Computed values

A (100) film of HfWNi4 (about 8 Å thick ({001} on the underlying tetragonal axes), with Co for the outermost Ni) was studied in DFT (PBEsol), where its work function φ equals 4.5 eV. FeAl₂F₉ (P3̄m1) was studied in DFT (PBE), where its cell parameter a equals 5.266 angstrom, its length of lattice vector c equals 6.480 angstrom, its density equals 2.996 g/cm^3, its mean nearest-neighbor separation equals 1.833 angstrom and its mean bond length at the Al site for 6-fold coordination equals 1.826 angstrom.